Computed values

[r²SCAN ΔSCF on r²SCAN+rVV10 geometries] bare (-111) surface of monoclinic ZrO2, surface Zr atom (bonded to 6 O, and to N of the adsorbate; 0.8 Å below the adsorbate-free surface's top heavy atom; one of 2 alike) beside intact adsorbed SiH2(NHtBu)2, coverage 0.75 per nm² (remark: its lab check passed, but had no case like this; its calibration, in a metal, may not carry over; less sure for a transition metal in a compound): Zr 3d5/2 core ionization energy (relative to the vacuum level of the surface with no adsorbate, calibrated using one experimental peak) = 186.66 eV